Calculated properties

PBE run on anatase-type zirconia, (0 0 1) slab, 13.5 Å film finished: ⟨dNN⟩ = 2.078 Å, slab thickness d between the centres of the outermost atoms = 11.73 Å, minimum atomic pair distance r_min = 2.072 Å
PBEsol run on rhombohedral strontium nitride iodide (R-3m, No. 166), (11-20) slab, 4.0 Å film finished: ⟨dNN⟩ = 2.614 Å, slab thickness d between the centres of the outermost atoms = 2.826 Å, minimum atomic pair distance r_min = 2.357 Å
PBEsol run on Fe2CoNi2 (I4/mmm), (110) surface, 7.0 Å film finished: ⟨dNN⟩ = 2.425 Å, slab thickness d between the centres of the outermost atoms = 5.315 Å, minimum atomic pair distance r_min = 2.401 Å
PBE run on orthorhombic Ti3CN2 (Immm, No. 71), (0 0 1) slab, 4.5 Å film finished: ⟨dNN⟩ = 2.083 Å, slab thickness d between the centres of the outermost atoms = 2.969 Å, minimum atomic pair distance r_min = 2.047 Å